1. In₄AlGaAs₂Sb₄ (space group Cm, No. 8): GGA-PBEsol mean bond length at the Al site for 4-fold coordination 2.602 Å, mean bond length at the Ga site for 4-fold coordination 2.596 Å
2. Al₅InGa₂P₆As₂ (space group P1, No. 1): r²SCAN mean bond length at the Al site for 4-fold coordination 2.396 Å
3. Al₆PAs₅ (space group Pm, No. 6): r²SCAN mean bond length at the Al site for 4-fold coordination 2.443 Å
4. GaAlO₃ (space group Cm, No. 8): GGA-PBEsol mean bond length at the Al site for 4-fold coordination 1.844 Å
5. CdAlGaS₄ (space group C2, No. 5): r²SCAN mean bond length at the Al site for 4-fold coordination 2.256 Å
6. Al₂PAs (space group Cm, No. 8): GGA-PBE mean bond length at the Al site for 4-fold coordination 2.435 Å
7. AlInGa₆P₄As₄ (space group P1, No. 1): GGA-PBEsol mean bond length at the Al site for 4-fold coordination 2.413 Å
8. Al₂InGaTe₄ (space group I222, No. 23): GGA-PBEsol mean bond length at the Al site for 4-fold coordination 3.002 Å
9. ScAl₃O₆ (space group Cm, No. 8): r²SCAN mean bond length at the Al site for 4-fold coordination 1.876 Å
10. Ga₃AlN₄ (space group Cm, No. 8): r²SCAN mean bond length at the Al site for 4-fold coordination 1.901 Å
11. InGaScAlO6 (space group Cm): GGA-PBEsol mean bond length at the Al site for 4-fold coordination 1.803 Å, mean bond length at the Sc site for 4-fold coordination 2.088 Å
12. Li₄Al₃GaO₈ (space group P1, No. 1): r²SCAN mean bond length at the Al site for 4-fold coordination 1.767 Å
13. Al₂In₂P₃As (space group Amm2, No. 38): GGA-PBEsol mean bond length at the Al site for 4-fold coordination 2.409 Å
14. ScAlGa₆O₁₂ (space group P1, No. 1): GGA-PBE mean bond length at the Al site for 4-fold coordination 1.788 Å
15. In₄Al₂As₃Sb₃ (space group Cm, No. 8): GGA-PBE mean bond length at the Al site for 4-fold coordination 2.607 Å
16. InAlO₃ (space group C2/m, No. 12): GGA-PBEsol mean bond length at the Al site for 4-fold coordination 1.791 Å
17. InAl5N6 (space group Cm): GGA-PBEsol mean bond length at the Al site for 4-fold coordination 1.911 Å
18. GaAl₃InSb₅ (space group Cm, No. 8): r²SCAN mean bond length at the Al site for 4-fold coordination 2.683 Å, mean bond length at the In site for 4-fold coordination 2.812 Å
19. In₃Al₂P₃As₂ (space group Cm, No. 8): GGA-PBE mean bond length at the Al site for 4-fold coordination 2.449 Å
20. Al₂GaAs₃ (space group Cmc2₁, No. 36): GGA-PBE mean bond length at the Al site for 4-fold coordination 2.480 Å
21. CdZnAl₄O₈ (space group C2/m, No. 12): GGA-PBE mean bond length at the Al site for 4-fold coordination 1.894 Å
22. Sb₃Al₃P₂As₄ (space group Cm, No. 8): GGA-PBEsol mean bond length at the Al site for 4-fold coordination 2.448 Å
23. Al₂Ga₂Sb₃Bi (space group Pmm2, No. 25): GGA-PBEsol mean bond length at the Al site for 4-fold coordination 2.685 Å
24. In₃Al₄GaAs₈ (space group Amm2, No. 38): DFT-LDA mean bond length at the Al site for 4-fold coordination 2.450 Å
25. Al₂In₂PAs₃ (space group Amm2, No. 38): GGA-PBEsol mean bond length at the Al site for 4-fold coordination 2.454 Å
26. AlIn3Ga2Sb6 (space group P1): r²SCAN mean bond length at the Al site for 4-fold coordination 2.694 Å
27. Al₂Ga₂CO₄ (space group Cc, No. 9): GGA-PBEsol mean bond length at the Al site for 4-fold coordination 1.836 Å, mean bond length at the Ga site for 4-fold coordination 1.917 Å
28. Al2InN3 (space group Cmc21): GGA-PBE mean bond length at the Al site for 4-fold coordination 1.909 Å
29. Al₂GaSb₃ (space group Cc, No. 9): r²SCAN mean bond length at the Al site for 4-fold coordination 2.675 Å
30. ScAlIn₂O₆ (space group Cm, No. 8): r²SCAN mean bond length at the Al site for 4-fold coordination 1.921 Å, mean bond length at the In site for 4-fold coordination 2.102 Å
31. Ga₄AlIn₃P₈ (space group Pm, No. 6): GGA-PBEsol mean bond length at the Al site for 4-fold coordination 2.378 Å, mean bond length at the In site for 4-fold coordination 2.515 Å
32. InGaAl₂O₆ (space group Cm, No. 8): GGA-PBE mean bond length at the Al site for 4-fold coordination 1.796 Å